Computed values

Task: estimate the SCAN result for BiTaSe4 (P-6m2).
Answer: calculated band gap 0.00 eV

Q: What does LDA give for Ca2FeI6 (Fm-3m)?
A: The volume is 30.7 Å³/atom.

Task: estimate the r2SCAN result for Ti2W2Co5Ni (P4/mmm).
Answer: density of states within about 0.2 eV of the Fermi level 0.655 states/eV per atom, spin polarisation near the Fermi level 33.68 % and largest spin moment on one atom 1.625 μB

Q: What does LDA give for CdZn4S5 (I-4m2)?
A: The energy of formation is -0.84 eV/atom.